First-principles data

## CO* → C* + O* on CO-precovered Ru(0001) (9.8 CO/nm²), 1.02 nm² cell
rev-vdW-DF2 results
remark: not checked against measurements
reaction energy at infinite separation of the adsorbed species: 0.52 eV